DFT results

Crystal	Space group	Theory	At 6p orbital occupancy per atom	DOS-weighted average of E − E_VBM over occupied At 6p states [eV]	Cl 3p orbital occupancy per atom	DOS-weighted average of E − E_VBM over occupied Cl 3p states [eV]
AtCa3Cl5	Cmmm, #65	r2SCAN+rVV10	5.7	-0.98	5.8	-2.96